| compound | symmetry | system | method | work function [eV] |
|---|---|---|---|---|
| (100) InAg₄Au surface | Cmmm, no. 65 | 6.1 Å film | DFT (PBEsol) | 4.45 |
| (100) HfFeMnSi₂ surface | I4̄m2, no. 119 | 3.7 Å film | DFT (PBEsol) | 4.49 |